DFT results

BeCu on Ge(001) by r2SCAN -> interface energy 1.27 J/m^2
Ti2Ga on ZnS(001) by r2SCAN -> interface energy 0.22 J/m^2
Pd on Cd2SeTe(110) by r2SCAN -> interface energy 0.05 J/m^2
Zr$_2$Si in contact with F-terminated diamond (001) by r2SCAN -> interface energy -2.01 J/m^2
LaRh$_2$ in contact with GaN (0001) by r2SCAN -> interface energy 0.83 J/m^2
Zr$_3$In in contact with β-Ga$_2$O$_3$ (001) by r2SCAN -> interface energy -3.81 J/m^2
MgAg in contact with CdZnTe$_2$ (001) by r2SCAN -> interface energy 0.11 J/m^2
BaSi in contact with SiGe (110) by r2SCAN -> interface energy 0.41 J/m^2
Sc$_5$Sn$_3$ in contact with InGaP$_2$ (110) by r2SCAN -> interface energy -1.10 J/m^2
Cr$_3$Si in contact with InP (110) by r2SCAN -> interface energy 2.04 J/m^2
ZrMo2 on Ge(001) by r2SCAN -> interface energy 0.00 J/m^2
TaIr in contact with InAs (001) by r2SCAN -> interface energy 1.08 J/m^2